Simulation summary

Calculations on Mn$_3$Pb [P6$_3$/mmc] with rev-vdW-DF2 (remark: doubtful: it includes the strain energy of another functional's geometry) yield a formation energy from the elements of 0.60 eV/atom.
With vdW-DF-cx, we obtain for Mg2La2Cu2Si3Ge [C2] (remark: doubtful: it includes the strain energy of another functional's geometry) a formation energy from the elements of -0.52 eV/atom.